Calculations on V2Ni3Pd2 (C2/m, No. 12) with r²SCAN yield a shear elastic modulus of 83.3 GPa, a Young's modulus of 221 GPa, a Poisson coefficient of 0.33, a mass per unit volume of 9.39 g/cc, a bulk modulus of 211 GPa and a universal anisotropy index (5G_V/GR + KV/KR − 6) of 1.1. With r2SCAN+rVV10, we obtain for CuMn2InSe4 (I-42m, No. 121) a shear elastic modulus of 17.9 GPa, a Young's modulus of 48.7 GPa, a Poisson coefficient of 0.36, a mass per unit volume of 5.16 g/cc, a bulk modulus of 58.9 GPa and a universal anisotropy index (5G_V/GR + KV/KR − 6) of 0.89.